Calculated properties

CoAgCu4 in Amm2, #38, 1/1 superlattice | MACE-MPA-0 (machine-learned potential) | VRH shear modulus G 41.54 GPa | VRH Young's modulus 112.2 GPa | maximum zone-centre phonon frequency ω_max of the modelled cell 222.6 cm-1 | VRH Poisson's ratio 0.350 | longitudinal wave speed cL in a polycrystal 4.474 km/s | polycrystalline transverse sound velocity 2.147 km/s
YSiGe in I-4m2, 1 + 1 superlattice | PET-OMat-S (machine-learned potential) | VRH shear modulus G 22.83 GPa | VRH Young's modulus 62.06 GPa | maximum zone-centre phonon frequency ω_max of the modelled cell 366.9 cm-1 | VRH Poisson's ratio 0.359 | longitudinal wave speed cL in a polycrystal 4.524 km/s | polycrystalline transverse sound velocity 2.121 km/s
Rb2CaMgSb2 in P-4m2, #115 | PBEsol | VRH shear modulus G 11.97 GPa | VRH Young's modulus 30.22 GPa | elastic constant C11 43.80 GPa | elastic constant C12 9.36 GPa | elastic constant C13 13.27 GPa | elastic constant C33 32.02 GPa
BeCu2SiSe2S2 in Amm2, 1 + 1 superlattice | PET-MAD-S 1.6 (machine-learned potential) | VRH shear modulus G 34.84 GPa | VRH Young's modulus 90.31 GPa | maximum zone-centre phonon frequency ω_max of the modelled cell 556.8 cm-1 | VRH Poisson's ratio 0.296 | longitudinal wave speed cL in a polycrystal 5.216 km/s | polycrystalline transverse sound velocity 2.808 km/s
Ta2Ti2WRu3 in P4mm, #99, 2/2 superlattice | PET-MAD-S 1.6 (machine-learned potential) | VRH shear modulus G 87.38 GPa | VRH Young's modulus 224.5 GPa | maximum zone-centre phonon frequency ω_max of the modelled cell 318.4 cm-1 | VRH Poisson's ratio 0.285 | longitudinal wave speed cL in a polycrystal 4.805 km/s | polycrystalline transverse sound velocity 2.637 km/s
Ca2HfTiSb4 in P2/m, #10, 1/1 superlattice | PET-OMat-S (machine-learned potential) | VRH shear modulus G 25.45 GPa | VRH Young's modulus 66.02 GPa | VRH Poisson's ratio 0.297 | longitudinal wave speed cL in a polycrystal 3.826 km/s | polycrystalline transverse sound velocity 2.056 km/s | elastic Debye temperature θD 226.8 K
CoZnSn in Amm2, #38 | MACE-MPA-0 (machine-learned potential) | VRH shear modulus G 52.56 GPa | VRH Young's modulus 134.9 GPa | VRH Poisson's ratio 0.283 | longitudinal wave speed cL in a polycrystal 4.696 km/s | polycrystalline transverse sound velocity 2.582 km/s | elastic Debye temperature θD 332.8 K
HfTiNi3CuGa2 in P3m1, #156, 1/1 superlattice | PET-OMat-S (machine-learned potential) | VRH shear modulus G 59.13 GPa | VRH Young's modulus 156.4 GPa | elastic constant C11 237.9 GPa | elastic constant C12 117.4 GPa | elastic constant C13 93.84 GPa | elastic constant C33 236.6 GPa
Ta8MnFeP2 in P422, #89, 1/1 superlattice | MACE-MPA-0 (machine-learned potential) | VRH shear modulus G 97.86 GPa | VRH Young's modulus 261.8 GPa | maximum zone-centre phonon frequency ω_max of the modelled cell 276.1 cm-1 | VRH Poisson's ratio 0.338 | longitudinal wave speed cL in a polycrystal 5.299 km/s | polycrystalline transverse sound velocity 2.623 km/s
ordered Pd2Te0.5S0.5 in P-6m2, #187, 1/1 superlattice | PET-MAD-S 1.6 (machine-learned potential) | VRH shear modulus G 16.56 GPa | VRH Young's modulus 47.68 GPa | maximum zone-centre phonon frequency ω_max of the modelled cell 210.8 cm-1 | VRH Poisson's ratio 0.439 | longitudinal wave speed cL in a polycrystal 4.104 km/s | polycrystalline transverse sound velocity 1.350 km/s
Y2MoO2 in I4/mmm, #139 | SevenNet-0 (machine-learned potential) | VRH shear modulus G 16.09 GPa | VRH Young's modulus 44.56 GPa | elastic constant C11 145.6 GPa | elastic constant C12 95.22 GPa | elastic constant C13 23.57 GPa | elastic constant C33 73.07 GPa
Fe4Pt6CoNi in P4/mmm, #123, 1/1 superlattice | EAM (force field) | VRH shear modulus G 57.92 GPa | VRH Young's modulus 159.5 GPa | elastic constant C11 320.6 GPa | elastic constant C12 149.8 GPa | elastic constant C13 197.3 GPa | elastic constant C33 228.6 GPa
ordered Sc3Hf0.5Zr0.5 in Pm, #6, 1/1 superlattice | PET-OMAD-S (machine-learned potential) | VRH shear modulus G 28.98 GPa | VRH Young's modulus 74.29 GPa | maximum zone-centre phonon frequency ω_max of the modelled cell 201.7 cm-1 | VRH Poisson's ratio 0.282 | longitudinal wave speed cL in a polycrystal 4.430 km/s | polycrystalline transverse sound velocity 2.442 km/s
ordered Cd0.5Hg0.5Te in P3m1, #156, 3/3 superlattice | PET-OMat-S+D3(BJ) (machine-learned potential) | VRH shear modulus G 12.63 GPa | VRH Young's modulus 34.34 GPa | VRH Poisson's ratio 0.360 | longitudinal wave speed cL in a polycrystal 2.924 km/s | polycrystalline transverse sound velocity 1.368 km/s | elastic Debye temperature θD 140.2 K
ScCu2Al3 in P6/mmm, #191 | PET-OMAD-S (machine-learned potential) | VRH shear modulus G 69.81 GPa | VRH Young's modulus 170.7 GPa | elastic constant C11 183.3 GPa | elastic constant C12 59.87 GPa | elastic constant C13 49.81 GPa | elastic constant C33 243.3 GPa
B1 lead(II) sulfide | PBEsol | VRH shear modulus G 33.10 GPa | VRH Young's modulus 83.91 GPa | elastic constant C11 148.7 GPa | elastic constant C12 15.97 GPa | elastic constant C44 19.94 GPa | VRH Poisson's ratio 0.268; vs measured: shear modulus = 32.6 GPa (galena), Young's modulus = 70.2 GPa (300 K, ultrasonic pulse-echo), C11 = 127 GPa (galena, single crystal, 298 K), C12 = 29.8 GPa (300 K), C44 = 24.8 GPa (300 K), Poisson's ratio = 0.28 (rock salt, ultrasonic sound velocity)